Calculated properties

With r2SCAN+rVV10, we obtain for the etch step (*Ge)2(*GeF)GeF + HCl(g) → (*Ge)2GeClF + *GeHF (HCl breaking the Ge-Ge dimer bond) on Ge(100)-2×1 with the dangling bond of every dimer atom saturated by one F (simulation box with 1.28 nm² in-plane area) a Ge-Cl distance at the transition state (a bond that the reaction forms) of 2.50 Å, a Ge-H distance at the transition state (a bond that the reaction forms) of 2.40 Å, a scissile Cl–H bond length in the transition structure of 1.33 angstrom, a scissile Ge–Ge bond length in the transition-state geometry of 3.23 angstrom and a lower bound on the imaginary frequency of the transition state of 216 cm⁻¹.